DFT results

A Zn-vacancy complex in Si (charge -1, spin 1/2, about Cs symmetry, nucleus: Si with 3 Si at 2.36 to 2.40 Å and 1 Zn at 2.72 Å, 4.13 Å from the atom with the most spin, mean of 2 alike) was studied in HSE06 (remark: rough, as it's sensitive to the k-mesh; the isotropic part lacks core polarization), where its principal ²⁹Si hyperfine value (smallest in size) equals -51.2 MHz, its principal ²⁹Si hyperfine value (middle in size) equals -52.1 MHz and its principal ²⁹Si hyperfine value (largest in size) equals -66.5 MHz. Within HSE06, O on N's site next to interstitial O in beta-Si3N4 (P63/m) (charge 0, spin 1/2, on the N site with 3 Si at a mean 1.73 Å, about Cs symmetry, nucleus: Si with 4 N at 1.73 to 1.77 Å, 2.49 Å from the atom with the most spin) (remark: the isotropic part lacks core polarization) is found to have a principal ²⁹Si hyperfine value (smallest in size) of -2.00 MHz, a principal ²⁹Si hyperfine value (middle in size) of -2.04 MHz and a principal ²⁹Si hyperfine value (largest in size) of -3.76 MHz. Within HSE06, a B-on-C substitution in 4H-SiC (4H polytype, charge 0, spin 1/2, on the quasi-cubic site of C, about C1 symmetry, nucleus: Si with 3 C at 1.89 to 1.90 Å and 1 B at 1.92 Å, 1.92 Å from the atom with the most spin, mean of 2 alike) (remark: the isotropic part lacks core polarization) is found to have a principal ²⁹Si hyperfine value (smallest in size) of 20.2 MHz, a principal ²⁹Si hyperfine value (middle in size) of 20.7 MHz and a principal ²⁹Si hyperfine value (largest in size) of 21.5 MHz. A Nb-on-Si substitution in α-quartz SiO2 (charge -1, spin 1, about C2 symmetry, nucleus: Si with 4 O at 1.58 to 1.63 Å, 3.2 Å from the atom with the most spin, mean of 2 alike) was studied in HSE06 (remark: the isotropic part lacks core polarization), where its principal ²⁹Si hyperfine value (smallest in size) equals -8.02 MHz, its principal ²⁹Si hyperfine value (middle in size) equals -8.51 MHz and its principal ²⁹Si hyperfine value (largest in size) equals -10.5 MHz. B in an interstitial position in zinc blende Si0.5Ge0.5 (F-43m) (an ordered alloy, charge 0, spin 1/2, about Cs symmetry, nucleus: Si with 1 B at 1.95 Å and 3 Ge at 2.38 to 2.45 Å, 3.31 Å from the atom with the most spin) was studied in HSE06 (remark: this charge is never the stable one; the isotropic part lacks core polarization), where its principal ²⁹Si hyperfine value (smallest in size) equals -68.7 MHz, its principal ²⁹Si hyperfine value (middle in size) equals -69.5 MHz and its principal ²⁹Si hyperfine value (largest in size) equals -75.3 MHz. H in an interstitial position adjacent to a P-on-Si substitution in Si2N2O (Cmc21) (charge -1, spin 1/2, about C1 symmetry, nucleus: Si with 3 N at 1.64 to 1.75 Å and 1 O at 1.65 Å, 4.1 Å from the atom with the most spin) was studied in HSE06 (remark: this charge is never the stable one; the isotropic part lacks core polarization), where its principal ²⁹Si hyperfine value (smallest in size) equals -6.88 MHz, its principal ²⁹Si hyperfine value (middle in size) equals -7.27 MHz and its principal ²⁹Si hyperfine value (largest in size) equals -10.5 MHz.